DFT results

Task: estimate the ωB97M-V//ωB97X-D3(BJ) result for gaseous BCl(NEtMe) (name: chloro(ethylmethylamido)boron).
Answer: B 2p share of the extra electron's orbital in the relaxed anion 41 %, B 2s share of the extra electron's orbital in the relaxed anion 37 %, Cl 3p share of the extra electron's orbital in the relaxed anion 9 %, share of the extra electron's orbital in the relaxed anion that lies outside the free atoms' occupied shells 7 % and root-mean-square radius of the extra electron's orbital in the relaxed anion 1.8 Å

Task: estimate the ωB97M-V//ωB97X-D3(BJ) result for gaseous BMeEt (name: ethyl(methyl)boron).
Answer: B 2p share of the extra electron's orbital in the relaxed anion 47 %, B 2s share of the extra electron's orbital in the relaxed anion 20 %, H 1s share of the extra electron's orbital in the relaxed anion 12 %, share of the extra electron's orbital in the relaxed anion that lies outside the free atoms' occupied shells 16 % and root-mean-square radius of the extra electron's orbital in the relaxed anion 2.2 Å

Q: What does ωB97M-V//ωB97X-D3(BJ) give for gaseous BH(NEt2) (name: (diethylamido)hydridoboron) (remark: the ion is at best metastable)?
A: The B 2p share of the extra electron's orbital in the relaxed anion is 64 %, the B 2s share of the extra electron's orbital in the relaxed anion is 23 %, the share of the extra electron's orbital in the relaxed anion that lies outside the free atoms' occupied shells is 6 % and the root-mean-square radius of the extra electron's orbital in the relaxed anion is 1.9 Å.

Task: estimate the ωB97M-V//ωB97X-D3(BJ) result for gaseous BMe(NEt2) (name: (diethylamido)(methyl)boron) (remark: more diffuse functions might bind the anion more; the ion is at best metastable).
Answer: B 2p share of the extra electron's orbital in the relaxed anion 52 %, B 2s share of the extra electron's orbital in the relaxed anion 22 %, H 1s share of the extra electron's orbital in the relaxed anion 7 %, C 2p share of the extra electron's orbital in the relaxed anion 4 %, share of the extra electron's orbital in the relaxed anion that lies outside the free atoms' occupied shells 12 % and root-mean-square radius of the extra electron's orbital in the relaxed anion 2.1 Å